DFT results

At the HSE06 level, Si at the In position in trigonal Hf4In2BN (space group P-3m1, trigonal) (1 in 8) shows a DOS near EF (about ±0.4 eV) of 0.291 states/eV per atom.
According to PBEsol, tetragonal YVSe4 (space group I41/a, tetragonal) (remark: doubtful: the cell is unstable against strain in DFT) has an elastic stiffness constant C11 of 94.97 GPa, an elastic stiffness constant C12 of 56.07 GPa, an elastic stiffness constant C13 of 51.02 GPa, an elastic stiffness constant C33 of 84.21 GPa and an elastic stiffness constant C44 of 10.94 GPa.
At the GAM level, tetragonal FeNi5P (space group P4/mmm, tetragonal) shows a DOS near EF (about ±0.4 eV) of 0.551 states/eV per atom, a spin polarisation near the Fermi level of -34.11 % and a maximum local spin moment of 3.249 μB.
According to optB88-vdW, Si at the In position in rock-salt InP (space group Fm-3m, cubic) (1 in 16) has a DOS near EF (about ±0.4 eV) of 0.498 states/eV per atom.
According to MS-B86bl, tetragonal Sc3AuIn2 (space group P4/mmm, tetragonal) has a DOS near EF (about ±0.4 eV) of 0.811 states/eV per atom.
At the vdW-DF-cx level, Pd at the Pt position in orthorhombic RhPt2ZnO6 (space group Cmmm, orthorhombic) (1 in 6) shows a DOS near EF (about ±0.4 eV) of 0.320 states/eV per atom and a spin polarisation near the Fermi level of -9.55 %.
According to HISS+SOC, the (11-20) trigonal CsTiO6I surface (space group P312, trigonal) (10.4 Å film) has an electron affinity χ of 4.51 eV.
At the PET-MAD-S 1.6+D3(BJ) (machine-learned potential) level, monoclinic Hf3S5Se (space group Cm, monoclinic) shows a heat of formation of -1.84 eV/atom.
At the r²SCAN level, MnFe2Co2 (space group Fmmm) shows a DOS near EF (about ±0.2 eV) of 0.621 states/eV per atom, a spin polarisation near the Fermi level of -52.47 % and a maximum local spin moment of 3.534 μB.
At the HSE12 level, the (100) surface of Hf4ZrC2N3 (space group C2/m) (18.6 Å film) (remark: doubtful: it includes the strain energy of another functional's geometry) shows an E_surf of 2.95 J/m2.
According to PBEsol, the (010) monoclinic MgCd5Te6 surface (space group Cm, monoclinic) (6.9 Å film) has an E_surf of 0.29 J/m2.
At the r²SCAN+SOC level, Ti6VSb2 (space group P-62m) shows a DOS near EF (about ±0.4 eV) of 0.958 states/eV per atom.